DFT results

methylated amorphous SiO2 (a model of SiOCH), with 2.8 Si-CH3 and 1.4 OH per nm², reaction C-H* + RuO4 → C-(RuO4·H)* at a full inhibitor layer of HCOOH (bound by HCOOH + OH* → CHO2* + H2O; 1.4 per nm²), less one molecule per cell,, 1.45 nm² cell, gas at 10 Pa | transition-state theory on ωB97M-V//r²SCAN+rVV10 (remark: not checked against measurements; its electronic state is in doubt; one patch of a glass that a learned potential made; the product can fall back, so it assumes a further step that takes 1 s; the slab may have a lower form; with estimated vibrations) | log10 of the net rate per site in s⁻¹ at 150 °C, for this reaction in the absence of competing ones: -9.0 | log10 of the net rate per site in s⁻¹ at 250 °C, for this reaction in the absence of competing ones: -7.3 | log10 of the net rate per site in s⁻¹ at 350 °C, for this reaction in the absence of competing ones: -6.1